DFT results

rock-salt TiN (Fm-3m), +2% uniaxial strain along [111], other dimensions held
functional: MEAM (force field)
energy relative to the unstrained structure: 6.464 meV per atom
applied uniaxial stress (σ > 0 for tension): 10.64 GPa